Formula; Symmetry; Case; Theory; Remark; Weakest principal silicon-29 hyperfine coupling [MHz]; Median-magnitude eigenvalue of A(²⁹Si) [MHz]; Largest-magnitude principal value of the ²⁹Si hyperfine tensor [MHz]
c-Si; -; S_Si–Pt_Si complex, charge +1, spin 1/2, about C1 symmetry, nucleus: Si with 4 Si at 2.35 to 2.37 Å, 5.92 Å from the atom with the most spin; HSE06; the isotropic part lacks core polarization; -18.5; -19.0; -30.0
zinc-blende Si0.5Ge0.5; -; Ta_Si, an ordered alloy, charge -1, spin 1, about Td symmetry, nucleus: Si with 4 Ge at 2.40 Å, 6.8 Å from the atom with the most spin, mean of 12 alike; HSE06; the isotropic part lacks core polarization; -0.81; -0.82; -0.95
4H-SiC; -; Ru_i, 4H polytype, charge +1, spin 1/2, about Cs symmetry, nucleus: Si with 4 C at 1.84 to 1.88 Å, 4.01 Å from the atom with the most spin; HSE06; the isotropic part lacks core polarization; -62.1; -62.4; -80.0
m-HfO2; -; Si_Hf–Si_Hf complex, charge -1, spin 1/2, about C1 symmetry, nucleus: Si with 3 O at 1.67 to 1.70 Å, part of the defect and with the most spin; HSE06; "this charge is never the stable one; the isotropic part lacks core polarization"; -1594; -1595; -1772
ZrSiO4; I41/amd; N on O's site, charge +2, spin 1/2, about C1 symmetry, nucleus: Si with 4 O at 1.60 to 1.78 Å, 2.58 Å from the atom with the most spin; HSE06; "a lower, rearranged state exists; the isotropic part lacks core polarization"; -20.2; -21.1; -31.3
wurtzite AlN; P63mc; Si on Al's site next to interstitial N, charge -1, spin 1/2, about C1 symmetry, nucleus: Si with 4 N at 1.71 to 1.85 Å, part of the defect and with the most spin; HSE06; "this charge is never the stable one; the isotropic part lacks core polarization"; -305; -305; -393
Si2N2O; Cmc21; F on O's site next to N on O's site, charge +1, spin 1/2, about Cs symmetry, nucleus: Si with 3 N at 1.68 Å and 1 F at 1.78 Å, 3.17 Å from the atom with the most spin, mean of 2 alike; HSE06; the isotropic part lacks core polarization; 0.95; 1.93; 2.27